First-principles data

We ran PBEsol on a neutral Si-on-Ge antisite in GeSi2O6 (space group C2) (36-atom cell, from the pure elements) and found that its defect formation enthalpy ΔHf is -3.46 eV.
When the As_{P} defect (site 5 of 6) in InGa₅P₆ (space group P1) (site fraction 1/12) is calculated with r2SCAN, the calculated largest gap near EF is 1.627 eV and the calculated HOMO-LUMO energy gap ΔEHL is 1.627 eV.
We ran r2SCAN on the Ta_{Nb} defect in rhombohedral perovskite KNbO₃ (site fraction 1/7) (remark: doubtful: it includes the strain energy of another functional's geometry) and found that its ΔE_sub is -1.21 eV.
We ran PBEsol on ordered Al₀.₅Ga₀.₅P₀.₅As₀.₅ (space group Fmm2) and found that its lattice parameter along the a axis is 7.863 Å, its length of lattice vector b is 7.865 Å and its cell length c is 22.25 Å.